adsorbate-free Si(001)-(2×1), reaction Si(SiH3)4(g) → Si(SiH3)3* + SiH3* (dissociative adsorption; the two halves go to facing atoms of two dimer rows) at whichever two nearby dimer atoms give the lowest path (bare Si and bare Si), 2.36 nm² surface cell | r2SCAN+rVV10 | change in zero-point energy on adsorption, before reaction -0.02 eV